HfCu<sub>2</sub>MgTe<sub>4</sub> (#121), -1% isotropic strain within the (001) plane
functional: PET-OMAD-S (machine-learned potential)
energy relative to the unstrained cell: 0.758 meV/atom
mean in-plane stress, positive in tension: -0.422 GPa

InScY<sub>2</sub>N<sub>4</sub> (#25), uniaxial strain ∥ [001]: -3.6%
functional: MACE-MPA-0+D3(BJ) (machine-learned potential)
energy relative to the unstrained cell: 17.55 meV/atom
uniaxial stress, positive in tension: -11.79 GPa

PdKCsCl<sub>4</sub> (#47), +3% biaxial strain in (001), no Poisson relaxation
functional: PBEsol
energy relative to the unstrained cell: 4.944 meV/atom
mean in-plane stress, positive in tension: 0.752 GPa

Al<sub>6</sub>InN<sub>7</sub> (#160), uniaxial strain ∥ [0001]: +1%
functional: r2SCAN+D3(BJ)
energy relative to the unstrained cell: 1.445 meV/atom
uniaxial stress, positive in tension: 4.207 GPa

rutile SnO2 (P42/mnm), -2.4% biaxial strain in the (100) plane
functional: rigid-ion Morse (force field)
energy relative to the unstrained cell: 14.52 meV/atom
mean in-plane stress, positive in tension: -8.242 GPa

CdLa3O (Pm-3m), -1% uniaxial strain along [110]
functional: HSE06
energy relative to the unstrained cell: 0.837 meV/atom
uniaxial stress, positive in tension: -0.993 GPa

CdMgO<sub>2</sub> (#166), +0.8% isotropic strain within the (0001) plane
functional: PBEsol+D3(BJ)
energy relative to the unstrained cell: 1.104 meV/atom
mean in-plane stress, positive in tension: 2.201 GPa

Co<sub>3</sub>Si (#194), +3% isotropic strain within the (10-10) plane
functional: PET-MAD-S 1.6 (machine-learned potential)
energy relative to the unstrained cell: 25.49 meV/atom
mean in-plane stress, positive in tension: 12.87 GPa

InZn<sub>2</sub>AgO<sub>4</sub> (#121), uniaxial strain ∥ [110]: -3%
functional: PBEsol
energy relative to the unstrained cell: 2.836 meV/atom
uniaxial stress, positive in tension: -2.218 GPa

beta-gold monoselenide (#12), uniaxial strain ∥ [001]: +1%
functional: r2SCAN+D3(BJ)-ATM+SOC
energy relative to the unstrained cell: 0.193 meV/atom
uniaxial stress, positive in tension: 0.256 GPa

lithium hexafluorotitanate (#162), [0001], [1-100] shear strain component = +1.12%
functional: PET-MAD-S 1.6 (machine-learned potential)
energy relative to the unstrained cell: 0.202 meV/atom
shear stress: 0.568 GPa

BaSiN<sub>2</sub> (#122), +1.6% isotropic strain within the (110) plane
functional: PBEsol
energy relative to the unstrained cell: 3.118 meV/atom
mean in-plane stress, positive in tension: 2.165 GPa

ZnMgO<sub>2</sub> (#65), +1.5% biaxial strain in (001), no Poisson relaxation
functional: rigid-ion Morse (force field)
energy relative to the unstrained cell: 3.874 meV/atom
mean in-plane stress, positive in tension: 3.257 GPa

YFrSe<sub>2</sub> (#166), uniaxial strain ∥ [11-20]: -0.8%
functional: PBEsol
energy relative to the unstrained cell: 0.343 meV/atom
uniaxial stress, positive in tension: -0.437 GPa

Rb3NbSeTe3 (R3m), -2.4% biaxial strain in the (0001) plane
functional: PBEsol
energy relative to the unstrained cell: 2.772 meV/atom
mean in-plane stress, positive in tension: -0.460 GPa

NH<sub>4</sub>At (#44), +2% biaxial strain in (001), no Poisson relaxation
functional: PBEsol
energy relative to the unstrained cell: 0.978 meV/atom
mean in-plane stress, positive in tension: 0.439 GPa